At the r2SCAN+rVV10 level, hexagonal neodymium palladium hydride NdPd3H4 (P6_3/mmc, #194) shows an E_form of -0.43 eV per atom.
At the PBEsol level, orthorhombic strontium technetium oxide SrTcO3 (Pnma, #62) shows an E_form of -2.20 eV per atom.
At the r2SCAN+rVV10 level, tetragonal strontium gallium selenide SrGa2Se4 (I422, #97) shows an E_form of -1.22 eV per atom.
According to r2SCAN+rVV10, monoclinic SbAsTe3 (C2/m, #12) has an E_form of -0.07 eV per atom.
According to r2SCAN, tetragonal Zr2CrAg intermetallic (P4/n, #85) has an E_form of 0.03 eV per atom.
According to r2SCAN+rVV10, monoclinic BiGeSe4 (P2_1/c, #14) has an E_form of -0.27 eV per atom.
At the r2SCAN level, ThC (R3m) shows an E_form of -0.38 eV per atom. In the lab, ThC (Fm-3m) shows a formation enthalpy of -125.6 kJ/mol (298 K).
At the r2SCAN level, inverse spinel MgGa2O4 (Imma) shows an E_form of -2.39 eV per atom.
According to r2SCAN, rhombohedral Ni3AlSn intermetallic (R-3m, #166) has an E_form of -0.29 eV per atom.
According to r2SCAN+rVV10, Ag3ZrNbS5 (P3) (no spin) has an E_form of -0.90 eV per atom.
According to r2SCAN+rVV10, orthorhombic cobalt aluminum selenide CoAl2Se4 (Pna2_1, #33) has an E_form of -0.79 eV per atom.
According to r2SCAN, triclinic Ga2SiO3 (P1, #1) has an E_form of -2.04 eV per atom.
At the r2SCAN+rVV10 level, orthorhombic bismuth copper aluminum sulfide Bi2CuAlS5 (Immm, #71) shows an E_form of -0.38 eV per atom.
At the r2SCAN level, rhombohedral scandium indium nitride Sc3InN4 (R-3m, #166) shows an E_form of -1.59 eV per atom.
At the r2SCAN level, Nb3Cr2In (P-1) shows an E_form of 0.02 eV per atom.
According to r2SCAN, monoclinic osmium niobium oxide OsNbO4 (P2_1/c, #14) has an E_form of -2.02 eV per atom.
According to r2SCAN+rVV10, monoclinic MoSiO5 (P2_1, #4) has an E_form of -2.48 eV per atom.
According to HSE06+D3, monoclinic RhAg2SiSe5 (P2_1/m, #11) has an E_form of -0.38 eV per atom.
At the r2SCAN+rVV10 level, orthorhombic Ti2SeS2 (Cmc2_1, #36) shows an E_form of -1.58 eV per atom.
At the r2SCAN level, triclinic barium molybdenum tin arsenide Ba2MoSnAs4 (P1, #1) shows an E_form of -0.70 eV per atom.
According to r2SCAN+U, orthorhombic Ni2FeO5B (Cmcm, #63) has an E_form of -1.77 eV per atom.
According to PBEsol, tetragonal manganese niobium nitride MnNbN (P4/nmm, #129) has an E_form of -0.79 eV per atom.
At the r2SCAN level, orthorhombic zirconium tungsten boride ZrWB3 (Cmcm, #63) shows an E_form of -0.74 eV per atom.
At the r2SCAN+U level, Cu7Co17O32 (P-4m2) shows an E_form of -1.13 eV per atom.